compound	space group	system	functional	remark	As 3d binding-energy shift from the defect-free crystal in the initial-state approximation (average of 3 atoms 2.7 Å from the defect center) [eV]
zinc-blende GaAs	F-43m	B on Ga's site next to Te on As's site, charge +1	DFT-r2SCAN	such values missed their lab check; one k-point can split like atoms by about 0.3 eV	0.49